Computed values

r2SCAN gives Tm3Cu4Sn4 (space group Immm) a V_zz(Cu) of -1.84 ×10²¹ V/m², a copper electric field gradient (EFG) asymmetry parameter of 0.71, a magnitude of the Cu quadrupole coupling constant of 9.76 MHz and a highest zero-field quadrupole resonance frequency of the Cu nuclei of 5.27 MHz.